DFT results

formula, system, method, remark, result
a-InZnO (In:Zn = 1:3), "Zn atom (bonded to 4 O; 3.19 Å from the defect) at an O vacancy (charge 0; the missing O was bonded to 2 In and 2 Zn; nearest metals Zn at 1.8 Å, In at 2.2 Å, In at 2.2 Å, Zn at 2.4 Å and Zn at 3.1 Å)", r²SCAN, such values missed their lab check; a learned potential made the glass; it may ionize in a larger cell, QCC C_Q for Zn-67 24.1 MHz; EFG asymmetry parameter η 0.26
a-InZnO (In:Zn = 1:5), "Zn atom (bonded to 4 O at 1.97 to 2.06 Å), no defects, quench #6", r²SCAN, such values missed their lab check; a learned potential made the glass, QCC C_Q for Zn-67 20.7 MHz; EFG asymmetry parameter η 0.66
amorphous In-Ga-Zn oxide (In:Ga:Zn = 1:1:4), "Zn atom (neighbours O at 1.92, 1.93, 1.99 and 2.11 Å; nearest metal Zn at 2.91 Å; 2.34 Å from the defect) at interstitial H (charge +1; as a hydroxyl; nearest metals Zn at 2.3 Å, Ga at 2.6 Å, Ga at 2.7 Å, In at 2.9 Å and Zn at 2.9 Å)", HSE06 on r2SCAN geometries, such values missed their lab check; a learned potential made the glass, QCC C_Q for Zn-67 24.5 MHz; EFG asymmetry parameter η 0.56
amorphous In-Ga-Zn oxide (In:Ga:Zn = 1:1:2), "Zn atom (bonded to 4 O; 3.94 Å from the defect) at an O vacancy (charge +2; the missing O was bonded to 4 Zn; nearest metals Zn at 2.2 Å, Zn at 2.5 Å, Zn at 2.6 Å, Ga at 3.3 Å and Ga at 3.6 Å)", LAK on r2SCAN geometries, "such values missed their lab check; a learned potential made the glass; the sign means little, as η is near 1", QCC C_Q for Zn-67 21.1 MHz